{"formula": "BaAu2GaGe", "sg": "I-4m2", "xc": "DFT-PBEsol", "in-plane ρλ product [10⁻¹⁶ Ω m²]": 10.88, "c-axis resistivity–mean free path product [10⁻¹⁶ Ω m²]": 33.54, "isotropic Poisson ratio (VRH)": 0.345, "longitudinal acoustic velocity (polycrystalline average) [km s⁻¹]": 3.305, "isotropic aggregate V_S [km s⁻¹]": 1.609, "Debye characteristic temperature from elastic data [K]": 190.8}
{"formula": "tetragonal TiTa2W3", "sg": "P4/mmm, No. 123", "xc": "optB88-vdW", "DOS near E_F (about ±0.2 eV) [states/eV per atom]": 1.069}
{"formula": "orthorhombic In2Ga2P3As", "sg": "Cmm2, No. 35", "xc": "PET-OMAD-S (machine-learned potential)", "remark": "without LO-TO splitting", "ω_max(Γ) [cm⁻¹]": 328}
{"formula": "orthorhombic Mo2RhCo", "sg": "Pmmm, No. 47", "xc": "SCAN+rVV10", "DOS near E_F (about ±0.2 eV) [states/eV per atom]": 0.547, "Fermi-surface average of v_F [10⁵ m/s]": 5.379}
{"formula": "orthorhombic FePt2Ni", "sg": "Cmmm, No. 65", "xc": "SevenNet-0 (machine-learned potential)", "mean atomic volume [Å3/atom]": 13.6}
{"formula": "orthorhombic AgHSe", "sg": "Aem2, No. 39", "case": "(100) plane strained biaxially by +3%", "xc": "rVV10", "mean atomic volume [Å3/atom]": 21.2}
{"formula": "In3GaAl2N6", "sg": "P3m1", "case": "+2.4% biaxial strain in the (0001) plane", "xc": "PET-OMAD-S (machine-learned potential)", "lowest optical phonon frequency at Γ (imaginary shown as negative) [cm⁻¹]": 52.88}
{"formula": "tetragonal GeHf2SiSb2", "sg": "P-4m2, No. 115", "case": "at the lattice parameters of GeNb2SiSb2", "xc": "r2SCAN+D3(BJ)", "DOS near E_F (about ±0.2 eV) [states/eV per atom]": 0.283}